DFT results

According to HSE06, tetragonal MnKF$_{3}$ (I4/mcm) (uniaxially strained by -1.5% along [001]) (remark: not the ground state) has a calculated band gap of 3.79 eV.
According to r2SCAN+rVV10, Sn$_{2}$Sc$_{6}$S (P-3m1) (remark: doubtful: it includes the strain energy of another functional's geometry) has a formation energy of -0.86 eV per atom.